First-principles data

| Crystal | Case | Theory | Remark | Result |
|---|---|---|---|---|
| CoCp(CO)2 adsorbed on Co/Si-terminated CoSi(100) precovered with 2.6 N(CH3)2 per nm² | 1.56 nm² cell | rev-vdW-DF2 | an adsorbed state may be short-lived | net adsorbate charge (Bader partitioning of the electron density) -0.35 e; adsorption-induced work function change -0.13 eV; highest harmonic wavenumber of the adsorbate 3153 cm^-1 |
| HBr adsorbed on hydroxylated monoclinic ZrO2(001), with 7.5 bridging OH per nm² | coverage 0.93 per nm², intact | r2SCAN+rVV10 | at best metastable, as a reacted form is lower in r2SCAN+rVV10 | Bader net charge on the adsorbed molecule or its fragments -0.04 e; vacuum energy level shift on adsorption 0.38 eV |
| CHOH on I/Mo(321) at an I precoverage of 5.4 atoms/nm² | 1.11 nm² cell | rev-vdW-DF2 | - | net adsorbate charge (Bader partitioning of the electron density) -0.84 e; adsorption-induced work function change -0.13 eV; highest harmonic wavenumber of the adsorbate 3428 cm^-1 |
| Ir(acac)3 adsorbed on B-precovered Ir(111) (23.0 B/nm²) | 1.61 nm² cell, acac: acetylacetonate | rev-vdW-DF2 | the layer has a lower arrangement that the search missed; the search may have missed a lower arrangement of the layer | net adsorbate charge (Bader partitioning of the electron density) 0.13 e; adsorption-induced work function change -1.64 eV; highest harmonic wavenumber of the adsorbate 3112 cm^-1 |
| NO on a Si$_{0.5}$Ge$_{0.5}$(100) slab with Si-bound OH and Ge-bound H on each dimer, on alternating sides of the row | coverage 0.82 per nm², intact | r2SCAN+rVV10 | one random arrangement of the alloy; at best metastable, as a reacted form is lower in r2SCAN+rVV10 | Bader net charge on the adsorbed molecule or its fragments -0.17 e; vacuum energy level shift on adsorption 0.12 eV; adsorbate spin magnetic moment from Hirshfeld partitioning (absolute value) 0.96 μB |
| HBr on the clean TiO$_{2}$-terminated tetragonal SrTiO$_{3}$(001) surface | coverage 0.83 per nm², intact | r2SCAN+rVV10 | the real surface's reconstruction is left out; at best metastable, as a reacted form is lower in r2SCAN+rVV10 | Bader net charge on the adsorbed molecule or its fragments 0.03 e; vacuum energy level shift on adsorption -0.39 eV |
| SiMe3(NHSiMe3) adsorbed on θ-TaN(0001), with a full layer of NH in the places of the next N | coverage 1.12 per nm², intact | r2SCAN+rVV10 | an idealized termination | Bader net charge on the adsorbed molecule or its fragments -0.01 e; work function change upon adsorption 0.21 eV |
| ZnEt2 adsorbed on bare WC(0001), ending in W | coverage 1.14 per nm², intact | r2SCAN+rVV10 | at best metastable, as a reacted form is lower in r2SCAN+rVV10 | Bader net charge on the adsorbed molecule or its fragments -0.35 e; work function change upon adsorption -0.72 eV |
| MoOCl$_{4}$ adsorbate on the silicon-terminated (110) face of Mo$_{3}$Si already covered by 8.9 additional silicon atoms per square nanometer | 1.35 nm² cell | rev-vdW-DF2 | an adsorbed state may be short-lived; it may split as it lands | net adsorbate charge (Bader partitioning of the electron density) -2.00 e; adsorption-induced work function change 0.38 eV; highest harmonic wavenumber of the adsorbate 679 cm^-1 |
| Hf(NMe2)4 adsorbed on Ge(110), with one H on each top Ge atom | coverage 0.74 per nm², intact | r2SCAN+rVV10 | - | Bader net charge on the adsorbed molecule or its fragments -0.01 e; vacuum energy level shift on adsorption -0.11 eV |
| Hf(NH3)Cp adsorbed on Hf/N-terminated HfN(100) | - | rev-vdW-DF2 | some starts fell apart, so it may be short-lived | net adsorbate charge (Bader partitioning of the electron density) 0.27 e; change in work function due to adsorption of one adsorbate per 1.03 nm² -0.40 eV; highest harmonic wavenumber of the adsorbate 3320 cm^-1 |
| H$_{2}$(ads) on (Al,Co)-terminated CoAl(110) with H preadsorbed at 6.6 nm⁻² | 0.91 nm² cell | rev-vdW-DF2 | a stray imaginary mode, so a lower structure may lie near; an adsorbed state may be short-lived; only a state on top of the layer, and a chemisorbed one may have been missed | net adsorbate charge (Bader partitioning of the electron density) -0.01 e; adsorption-induced work function change -0.02 eV; highest harmonic wavenumber of the adsorbate 4282 cm^-1 |
| atomic iodine adsorbed on ruthenium (0001) with CH$_{3}$ preadsorbed at 6.9 per nm² | 1.02 nm² cell | rev-vdW-DF2 | - | net adsorbate charge (Bader partitioning of the electron density) -0.14 e; adsorption-induced work function change 0.32 eV; highest harmonic wavenumber of the adsorbate 132 cm^-1 |
| Ti(N(CH3)2)4 adsorbed on Si-terminated C54-TiSi2(111) precovered with 7.7 CH3 per nm² | 1.82 nm² cell | rev-vdW-DF2 | the surface itself rearranges | net adsorbate charge (Bader partitioning of the electron density) 0.00 e; adsorption-induced work function change -0.05 eV; highest harmonic wavenumber of the adsorbate 3009 cm^-1 |
| AlCl3 adsorbed on the Cl-precovered (8.6 nm⁻²), Al/Sc-terminated Al3Sc(111) surface | lateral cell area: 1.16 nm² | rev-vdW-DF2 | an adsorbed state may be short-lived | net adsorbate charge (Bader partitioning of the electron density) 0.01 e; adsorption-induced work function change 0.14 eV; highest harmonic wavenumber of the adsorbate 593 cm^-1 |
| H2 adsorbed on Rh(111) precovered with 2.5 (MeCp) per nm² | 1.57 nm² cell | rev-vdW-DF2 | an adsorbed state may be short-lived; only a state on top of the layer, and a chemisorbed one may have been missed; it may split as it lands | net adsorbate charge (Bader partitioning of the electron density) 0.00 e; adsorption-induced work function change 0.01 eV; highest harmonic wavenumber of the adsorbate 4278 cm^-1 |
| Pt(CH2CHCH2)2 adsorbed on Si-terminated PtSi(011) (axes b < a < c) precovered with 15.8 Si per nm² | 1.58 nm² cell | rev-vdW-DF2 | the surface itself rearranges; the search may have missed a lower arrangement of the layer | net adsorbate charge (Bader partitioning of the electron density) -1.42 e; adsorption-induced work function change -0.44 eV; highest harmonic wavenumber of the adsorbate 3126 cm^-1 |
| CH3C(CH2)(CH3)NH2 adsorbed on Pt(111) | - | rev-vdW-DF2 | - | net adsorbate charge (Bader partitioning of the electron density) 0.23 e; change in work function due to adsorption of one adsorbate per 1.29 nm² -1.26 eV; highest harmonic wavenumber of the adsorbate 3368 cm^-1 |
| CO on the bare 4H-SiC(11-20) surface | coverage 0.93 per nm², intact | r2SCAN+rVV10 | - | Bader net charge on the adsorbed molecule or its fragments -1.30 e; vacuum energy level shift on adsorption 0.14 eV |
| Ru/Si-terminated CsCl-type RuSi(110) precovered with 14.4 Si per nm², with SiH$_{3}$CH$_{3}$ adsorbed | 0.97 nm² cell | rev-vdW-DF2 | - | net adsorbate charge (Bader partitioning of the electron density) -0.03 e; adsorption-induced work function change -0.01 eV; highest harmonic wavenumber of the adsorbate 3021 cm^-1 |
| HfCp(NMe2)3 adsorbed on bare β-Ga2O3(010) | coverage 0.73 per nm², intact | r2SCAN+rVV10 | partly dissociated, with a bond stretched by over 18%; the surface is metastable, as it has a lower form; a bond of the surface opens | Bader net charge on the adsorbed molecule or its fragments 0.35 e; vacuum energy level shift on adsorption -0.65 eV |
| HBr adsorbed on monolayer MoSe$_{2}$ (freestanding) | coverage 0.66 per nm², intact | r2SCAN+rVV10 | - | Bader net charge on the adsorbed molecule or its fragments -0.03 e; vacuum energy level shift on adsorption 0.21 eV |
| Ru(tmm)(CO)3 adsorbed on Al-terminated RuAl(100) precovered with 3.1 CH3CH(CH2)CH3 per nm² | 1.61 nm² cell, tmm: trimethylenemethane | rev-vdW-DF2 | - | net adsorbate charge (Bader partitioning of the electron density) -1.70 e; adsorption-induced work function change 0.41 eV; highest harmonic wavenumber of the adsorbate 3113 cm^-1 |
| SiH3SiH2 adsorbed on Ni/Si-terminated NiSi(111) precovered with 1.3 iPr-amd per nm² | 1.54 nm² cell, iPr-amd: N,N'-diisopropylacetamidinate | rev-vdW-DF2 | - | net adsorbate charge (Bader partitioning of the electron density) -0.12 e; adsorption-induced work function change 0.24 eV; highest harmonic wavenumber of the adsorbate 2144 cm^-1 |
| TaF$_{5}$ adsorbed on an aluminum-terminated Al$_{3}$Ta(110) slab precovered with 15.1 fluorine atoms per nm² | 1.4 nm² cell | rev-vdW-DF2 | the surface itself rearranges; the layer rearranges into a lower form than its reference; an adsorbed state may be short-lived; the layer has a lower arrangement that the search missed; the search may have missed a lower arrangement of the layer; may include a further rebuilding of the surface | net adsorbate charge (Bader partitioning of the electron density) 0.00 e; adsorption-induced work function change -0.08 eV; highest harmonic wavenumber of the adsorbate 711 cm^-1 |
| C2H6 adsorbed on GaN(0001), with OH on three in four of the top Ga atoms and H2O on the rest | coverage 0.95 per nm², intact | r2SCAN+rVV10 | the slab has an unscreened polarization field; the surface is metastable, as it has a lower form | Bader net charge on the adsorbed molecule or its fragments 0.00 e; vacuum energy level shift on adsorption -0.02 eV |
| MoO$_{2}$Cl$_{2}$ on Si-terminated tetragonal MoSi$_{2}$(112) in the presence of preadsorbed hydrogen (7.3 × 10¹⁴ atoms/cm²) | 1.24 nm² cell | rev-vdW-DF2 | the surface itself rearranges; the layer rearranges into a higher form than its reference, and a lower one may exist; an adsorbed state may be short-lived; it may split as it lands | net adsorbate charge (Bader partitioning of the electron density) -2.85 e |
| O$_{2}$ adsorbate on a clean TaC(100) substrate | coverage 0.78 per nm², intact | r2SCAN+rVV10 | at best metastable, as a reacted form is lower in r2SCAN+rVV10 | Bader net charge on the adsorbed molecule or its fragments -1.15 e; work function change upon adsorption 0.54 eV; adsorbate spin magnetic moment from Hirshfeld partitioning (absolute value) 0.00 μB |
| Si3H8 adsorbed on Si-terminated NiSi2(111) precovered with 8.7 Cl per nm² | 1.15 nm² cell | rev-vdW-DF2 | the surface itself rearranges | net adsorbate charge (Bader partitioning of the electron density) 0.02 e; adsorption-induced work function change 0.02 eV; highest harmonic wavenumber of the adsorbate 2163 cm^-1 |